According to GGA-PBE, Cu3BrI2 in No. 9 has a formation energy of -0.27 eV/atom.
Experimentally, CaV2O6 (C2/m) has a formation enthalpy of -2329.3 kJ/mol (single crystal, 298 K). At the GGA-PBEsol level, CaV2O6 in Fm-3m (remark: doubtful: it includes the strain energy of another functional's geometry) shows a formation energy of -2.50 eV/atom.
According to LDA, the tantalum vanadium oxide TaVO5 in No. 6 has a formation energy of -2.81 eV/atom.
According to GGA-PBE, ordered Sn1.5Ge1.5N4 in No. 6 has a formation energy of 0.22 eV/atom.